We ran r2SCAN on Pd2CeAs2 (I4/mmm) and found that its E_f is -0.94 eV atom⁻¹. We ran r2SCAN on RbCa(O2)3 (Pm-3) and found that its E_f is -1.16 eV atom⁻¹. When Sn3CuCo5Zr3 (P3m1) is calculated with r2SCAN, the E_f is -0.35 eV atom⁻¹. When Os2Ru2CaB4 (P-4) is calculated with PBE, the E_f is -0.32 eV atom⁻¹. When Na2C2 (Immm) is calculated with r2SCAN, the E_f is 0.12 eV atom⁻¹. In experiments on Na2C2 (I41/acd), the formation enthalpy is 4.1 kcal/mol. We ran r2SCAN on MoNbB2 (Amm2) and found that its E_f is -0.69 eV atom⁻¹. When MgBaLi3 (I4mm) is calculated with r2SCAN, the E_f is 0.04 eV atom⁻¹. We ran r2SCAN on LuHfTaB6 (P6/mmm) and found that its E_f is -0.92 eV atom⁻¹. We ran r2SCAN on CuLaS2 (P2_1/c) and found that its E_f is -1.69 eV atom⁻¹. When CaNi2Sn2 (P21/m) is calculated with PBE, the E_f is -0.40 eV atom⁻¹. We ran r2SCAN+U on BaMnTc2O6 (P42mc) and found that its E_f is -2.10 eV atom⁻¹. When AgSeS2 (C2) (nonmagnetic calculation) is calculated with PBE, the E_f is 0.07 eV atom⁻¹. When Mn3Li2F12 (C2) is calculated with PBE, the E_f is -2.52 eV atom⁻¹. When Ti6O13H2 (C2/m) is calculated with r2SCAN+rVV10, the E_f is -3.00 eV atom⁻¹. We ran r2SCAN on NiFeW4B4 (P4/mnc) and found that its E_f is -0.37 eV atom⁻¹. We ran r2SCAN on RhMn2Li3P3 (P4/nmm) and found that its E_f is -0.76 eV atom⁻¹. When chalcopyrite AgInS2 (I-42d) is calculated with HSEsol, the E_f is -0.55 eV atom⁻¹. We ran r2SCAN on Li5GaO4 (P-4m2) and found that its E_f is -2.05 eV atom⁻¹. We ran r2SCAN+D4 on As4S7 (P-1) and found that its E_f is 0.01 eV atom⁻¹. We ran r2SCAN+U on Mn3O4 (R-3m) and found that its E_f is -1.96 eV atom⁻¹. Experiment gives Mn3O4 (I41/amd) a formation enthalpy of -1387.8 kJ/mol (298 K). When Tc3Nb3K2Te6 (P-6) is calculated with r2SCAN+rVV10, the E_f is -0.67 eV atom⁻¹. When BaCsCl3 (Pnma) is calculated with PBE, the E_f is -2.36 eV atom⁻¹. We ran r2SCAN on RhPaAs (P6_3/mmc) (nonmagnetic calculation) and found that its E_f is -1.03 eV atom⁻¹. When IrAsTe (Pca2_1) is calculated with r2SCAN+rVV10, the E_f is -0.51 eV atom⁻¹. When Hg3TlO2F3 (Pc) is calculated with r2SCAN+rVV10, the E_f is -1.17 eV atom⁻¹. We ran r2SCAN+rVV10 on TcOCl2 (Immm) and found that its E_f is -1.22 eV atom⁻¹. When Pb2Ag5O6 (C2/m) is calculated with r2SCAN, the E_f is -0.47 eV atom⁻¹. We ran r2SCAN on LiLaTi2O6 (Pmma) and found that its E_f is -3.31 eV atom⁻¹. We ran r2SCAN on CuAu-type GaInAs2 and found that its E_f is -0.40 eV atom⁻¹. We ran r2SCAN+rVV10 on Bi2SF4 (R-3m) and found that its E_f is -2.08 eV atom⁻¹. We ran r2SCAN on Fe4LuGd (R-3m) and found that its E_f is -0.03 eV atom⁻¹. When Mn4NiNa2Cl13 (C2/m) is calculated with r2SCAN+U, the E_f is -1.53 eV atom⁻¹.